Calculated properties

Calculations on the (100) surface of Mg2Au2Ag3 [C2/m] (8.8 Å film) with AM05 (remark: doubtful: it includes the strain energy of another functional's geometry) yield a surface energy of 1.4 J/m2.

Calculations on a (1 0 1) slab of Pt-Cu compound PtCu₂ [I4₁/amd, tetragonal] (10.9 Å thick film) with DFT-r2SCAN yield a surface energy of 2.1 J/m2.

Calculations on a (10-10) slab of hafnium zinc carbide Hf₂ZnC [P6₃/mmc, hexagonal] (14.0 Å thick film) with HISS (remark: doubtful: it includes the strain energy of another functional's geometry) yield a surface energy of 2.3 J/m2.

With DFT-HSE06, we obtain for the (001) surface of AuSn [Pnma] (11.1 Å film) (remark: doubtful: it includes the strain energy of another functional's geometry) a surface energy of 0.6 J/m2.

With DFT-PBEsol, we obtain for a (0 0 1) slab of W-Ni compound WNi₈ [I4/mmm, tetragonal] (5.3 Å thick film) a surface energy of 2.9 J/m2.

Calculations on the (100) surface of Cs2MnF2Cl4 [I4/mmm] (3.4 Å film) with DFT-HSE06 yield a surface energy of 0.1 J/m2.

With MACE-MPA-0 (machine-learned potential), we obtain for a (1 1 0) slab of rubidium lithium zinc oxide RbLiZnO₂ [C2/m, monoclinic] (12.7 Å thick film) a surface energy of 0.7 J/m2.

Calculations on a (0 1 0) slab of Co-Pt-Ni compound Co₄Pt₃Ni [Immm, orthorhombic] (5.6 Å thick film) with HISS (remark: doubtful: it includes the strain energy of another functional's geometry) yield a surface energy of 1.7 J/m2.